First-principles data

Ru2Al3 [I4/mmm, no. 139], In diffusion by exchange with a vacancy, on Al's site, paired with a vacancy of Al | RPBE on r2SCAN geometries (remark: the same calculation in r2SCAN missed its lab check; an upper bound) | Q at fixed vacancy concentration 1.04 eV
NbC [Fm-3m, no. 225], Pd diffusion by exchange with a vacancy, on Nb's site, paired with a vacancy of Nb | r²SCAN (remark: this method missed its lab check) | Q at fixed vacancy concentration 3.92 eV
TiC [Fm-3m, no. 225], Os diffusion by exchange with a vacancy, on Ti's site, paired with a vacancy of Ti | optB86b-vdW on r2SCAN geometries (remark: the same calculation in r2SCAN missed its lab check; a lower path may be missing) | Q at fixed vacancy concentration 5.63 eV
MoN [Pnma, no. 62], Re diffusion by exchange with a vacancy, on Mo's site, paired with a vacancy of Mo, axes b < c < a | r²SCAN (remark: this method missed its lab check; the perfect host can distort, which makes this less sure) | Q at fixed vacancy concentration 2.50 eV